DFT results

compound  case  theory  remark  result
5-layer stack of MoS2 in AbA BaB CbC BcB CbC stacking  bottom-up stacking notation, uppercase anions  LDA  not checked against measurements  absolute VBM position (referenced to the vacuum above) -5.398 eV; EC − E_vac,top -4.612 eV
a parallel bilayer of WSe2 in AbA BcB stacking  under a vertical pressure of 2 GPa, sites lettered from the bottom, anions in capitals  HSE06 on r2SCAN+rVV10 geometries  not checked against measurements  VBM at Γ relative to the vacuum level above -5.298 eV; share of the VBM partial charge density in layer 1 from the bottom 46 %; share of the VBM partial charge density in layer 2 from the bottom 54 %; conduction band minimum at K relative to the top vacuum level -3.559 eV; fraction of the CBM probability density in layer 1 from the bottom 100 %; fraction of the CBM probability density in layer 2 from the bottom 0.00 %
GaS monolayer on a polar single-layer α-In2Se3 substrate  30°-twisted 2×2-on-√3×√3 heterostructure, misfit strain in the polar layer, its tetrahedral side in contact, its dipole directed toward GaS  rev-vdW-DF2 with spin-orbit coupling  not checked against measurements  valence band maximum relative to the vacuum above (at 0.53 of the way from Γ to K in the supercell's folded zone) -5.417 eV; share of the VBM partial charge density in layer 1 from the bottom 100 %; share of the VBM partial charge density in layer 2 from the bottom 0.00 %; CBM at Γ of the folded supercell Brillouin zone, referenced to the top vacuum level -4.748 eV; fraction of the CBM probability density in layer 1 from the bottom 87 %; fraction of the CBM probability density in layer 2 from the bottom 13 %
an SnS-type monolayer of GeS  at +2% strain along the armchair axis with the other axis held, relaxed from a polar start  PBEsol with spin-orbit coupling  not checked against measurements  valence band maximum relative to the vacuum above (at 0.75 of the way from Γ to X) -4.739 eV; conduction band edge Ec at 0.80 of the Γ–Y distance from the zone center, relative to the vacuum level on the upper side -3.428 eV
two-layer vdW heterostructure stacked AbA CbC with WSe2 beneath WSSe (S-W-Se from the bottom)  stacking sequence read from the bottom up, capital letters denote anions, lattice-matched by strain  rev-vdW-DF2  not checked against measurements  absolute VBM position (referenced to the vacuum above) -4.657 eV; EC − E_vac,top -3.691 eV
an antiparallel bilayer of InSe in AbbA BaaB stacking  sites lettered from the bottom, anions in capitals  LDA  not checked against measurements  absolute VBM position (referenced to the vacuum above) -5.825 eV; EC − E_vac,top -4.722 eV
van der Waals stack of two oppositely oriented HfSe2 monolayers in the AbC AcB arrangement  vertical pressure Pz = 1 GPa, site labels in bottom-up order, uppercase anions  r2SCAN+rVV10  not checked against measurements  VBM at Γ relative to the vacuum level above -5.833 eV; share of the VBM partial charge density in layer 1 from the bottom 75 %; share of the VBM partial charge density in layer 2 from the bottom 25 %; EC(M) − E_vac,top -4.966 eV; fraction of the CBM probability density in layer 1 from the bottom 6 %; fraction of the CBM probability density in layer 2 from the bottom 94 %
4-layer stack of BN in Ab Bc Ca Ac stacking  bottom-up stacking notation, uppercase anions  HSE06 on r2SCAN+rVV10 geometries  not checked against measurements  valence-band maximum (VBM) at K vs. vacuum above the slab -6.393 eV; share of the VBM partial charge density in layer 1 from the bottom 100 %; share of the VBM partial charge density in layer 2 from the bottom 0.00 %; share of the VBM partial charge density in layer 3 from the bottom 0.00 %; share of the VBM partial charge density in layer 4 from the bottom 0.00 %; EC(M) − E_vac,top -0.982 eV